Computed values

LDA run on monoclinic (P21/c) HfO2 with Cr on 6.25% of the cation sites and compensating vacancies on 1.56% of the O sites, stress-free, one quasi-random Hf30Cr2O63 cell (remark: not checked against measurements) finished: orientationally averaged ε∞ = 5.07